Simulation summary

DFT-r2SCAN predicts that Si at the Al position (Si$_{Al}$) in L12 Al$_{3}$U (sublattice concentration 1/24) (remark: not the ground state; doubtful: it includes the strain energy of another functional's geometry) has an energy of substitution of -0.14 eV.
DFT-PBEsol gives AgPSr(11$\bar{2}$0) surface (P6$_{3}$/mmc, no. 194) (thickness t = 6.5 Å) a CBM depth below vacuum of 3.93 eV.